AlAuPd2 (space group P4/mmm) by DFT (r2SCAN) → enthalpy of formation -0.64 eV atom⁻¹
InGaAs2 (space group Pmm2) by PET-OMat-S (machine-learned potential) → enthalpy of formation 0.07 eV atom⁻¹
La2MgCaO5 (space group Immm) by MACE-MPA-0 (machine-learned potential) → enthalpy of formation -3.11 eV atom⁻¹
Mo2GaC MAX phase (space group P63/mmc) by DFT-PBEsol → enthalpy of formation -0.19 eV atom⁻¹
Ni3Pt4Mn2Fe3 (space group P2/m) by PET-OMat-S (machine-learned potential) (remark: not the ground state) → enthalpy of formation -0.18 eV atom⁻¹
LaZnGa (space group P63mc) by DFT-PBEsol → enthalpy of formation -0.55 eV atom⁻¹
In2Sr3O6 (space group I4/mmm) by MACE-MPA-0 (machine-learned potential) → enthalpy of formation -2.31 eV atom⁻¹
HgSnBi2 (space group Fm-3m) by hybrid DFT (HSE06) → enthalpy of formation 0.14 eV atom⁻¹
Nb3TiSSe7 (space group P3m1) by r²SCAN+D3(BJ) → enthalpy of formation -1.08 eV atom⁻¹
Hf3ZrC2S2 (space group P-6m2), P-6m2 order with 20% unlike pairs by PET-OMat-S (machine-learned potential) → enthalpy of formation -1.38 eV atom⁻¹
CaSrNI (space group P-3m1), P3m1 atomic arrangement with 50% mixed pairs by PBEsol+D3 (remark: doubtful: it includes the strain energy of another functional's geometry) → enthalpy of formation -1.61 eV atom⁻¹
C2CuN2Se2 (space group C2/m) by r²SCAN+D3(BJ) → enthalpy of formation 0.44 eV atom⁻¹
WLaO4 (space group Cmmm) by DFT-PBEsol → enthalpy of formation -2.54 eV atom⁻¹
PbZn3Se4 (space group R3m) by PET-OMAD-S (machine-learned potential) → enthalpy of formation -0.54 eV atom⁻¹
Ti5Ru6W (space group Cmmm) by DFT-PBEsol → enthalpy of formation -0.58 eV atom⁻¹
InAu6Sr2 (space group Fm-3m) by MS2 (remark: doubtful: it includes the strain energy of another functional's geometry) → enthalpy of formation -0.45 eV atom⁻¹
NiBiO3 (space group Imma) by SCAN (remark: doubtful: it includes the strain energy of another functional's geometry) → enthalpy of formation -1.19 eV atom⁻¹
CaAg2SnSe4 (space group I-42m) by hybrid DFT (HSE06) (remark: doubtful: it includes the strain energy of another functional's geometry) → enthalpy of formation -0.76 eV atom⁻¹
TiC (space group Cmmm) by DFT (LDA) → enthalpy of formation -0.13 eV atom⁻¹ [experiment: TiC (Fm-3m): formation enthalpy -43.85 kcal/mol (298 K)]
NiMnKF6 (space group Imma) by PBE+U → enthalpy of formation -2.72 eV atom⁻¹
Al2Ru2Ce2C (space group C2/m) by DFT-PBEsol → enthalpy of formation -0.37 eV atom⁻¹
CoHgS2 (space group R-3m) by DFT (LDA) → enthalpy of formation -0.45 eV atom⁻¹
Al4SrBaO4Se4 (space group C222) by hybrid DFT (HSE06) → enthalpy of formation -2.10 eV atom⁻¹
La2AgO3H (space group Immm) by SevenNet-l3i5 (machine-learned potential) → enthalpy of formation -1.91 eV atom⁻¹